SnInAgSe4 (space group I-4) was studied in HSE06+D3, where its total magnetic moment per atom equals 0.0 μB per atom.
Tl2Ba2Ca3Cu4O12 (space group I4/mmm) was studied in r2SCAN, where its bulk modulus equals 107 GPa.
NaGeSiN3 (space group Cm) was studied in HSE06+D3, where its calculated VBM–CBM gap equals 4.8 eV.
Gd2TeO6 (space group P2_12_12_1) was studied in r2SCAN, where its bulk modulus equals 137 GPa.
MgCu2SiTeSe3 (space group Pmn2_1) was studied in r2SCAN+rVV10, where its ρ equals 4.91 g cm⁻³, its energy relative to the most stable decomposition products equals 61 meV atom⁻¹ and its atomisation energy per atom equals 3.71 eV atom⁻¹.
hexagonal antiperovskite Ba3SbN (space group P6_3/mmc) was studied in r2SCAN, where its electronic contribution to the dielectric constant from r2SCAN equals 9.00.
PbIF (space group P4/nmm) was studied in HSE06, where its calculated VBM–CBM gap equals 2.6 eV.
Within r2SCAN+rVV10 for the defects, against the other code's G0W0 band edges, ZnAlSbTe (space group R3m) is found to have a p-type pinning level above the G0W0 valence band edge of 0.52 eV and an n-type dopability limit EC − EF (EC from one-shot GW) of 0.51 eV.
The (110) surface of W2Nb2Ta (space group I4/mmm) was studied in r2SCAN (remark: on (110), nearest to Ta), where its r2SCAN H2(g) dissociative chemisorption barrier equals 0.01 eV.
The (110) surface of Rh3TiZr2 (space group P4/mmm) was studied in learned potential, on a structure that it relaxed and DFT didn't, where its CO adsorption energy from a machine learning potential (structure relaxed with that potential, not DFT) equals -1.59 eV.
Within r2SCAN, a neutral S-site vacancy in ZnLa2BaS5 (space group I4/mcm) (remark: unsure) is found to have a net moment change per monovacancy (ΔM_vac) of 0.00 μB.
Ag24PtP7Te32 (space group P1) was studied in r2SCAN+rVV10, where its total magnetic moment per atom equals 0.0 μB per atom.
Within r2SCAN, Pt2ScSi (space group Pnma) (face: (1 0 1)) is found to have a surface energy of the most stable (101) termination of 1.63 J/m2.
Within r2SCAN, the (11-20) surface of GaNi3Nb2 (space group P6_3/mmc) (remark: on (11−20), S nearest to Nb and Ni, H to Nb) is found to have an Ea(H2S* dissociation, r2SCAN) of 0.06 eV and a r2SCAN transition-state energy for H2S dissociation of -0.926 eV.
Within r2SCAN, ZrSc4O (space group C2/c) is found to have a bulk modulus of 85 GPa.
CrIn3O6 (space group R-3) was studied in r2SCAN, where its calculated VBM–CBM gap equals 1.4 eV.